Simulation summary

With SG4, we obtain for CsK3GaI5 (P1) (remark: doubtful: it includes the strain energy of another functional's geometry) a formation energy referenced to the I4 phases of K₄GaI₅ and Cs₄GaI₅ of 9.534 meV per atom.